Calculations on a neutral selenium monovacancy (site 1 of 3) in ordered PbS₀.₂Se₀.₆Te₀.₂ (#8) (calculated in a cell of 30 atoms) with r²SCAN yield a calculated largest gap near E_F of 0.478 eV and a calculated electronic gap between occupied and empty levels of 0.478 eV.

With SevenNet-l3i5 (machine-learned potential), we obtain for titanium replacing zirconium in Sc₃ZrGe₂C₂ (#156) (1 in every 4 substituted) an energy of substitution of 0.10 eV.

With GGA-PBEsol, we obtain for AgFeRh₄Ga₂ (#123) an electronic density of states near the Fermi level (within about 0.4 eV) of 0.618 states/eV per atom, a spin polarisation in the vicinity of the Fermi level of -7.16 % and a maximum site-projected spin moment of 3.205 Bohr magnetons.

Calculations on the (010) facet of VMo₃ (#71) (10.9-Å-thick slab) with GGA-PBEsol yield a surface energy σ of 3.16 J m-2.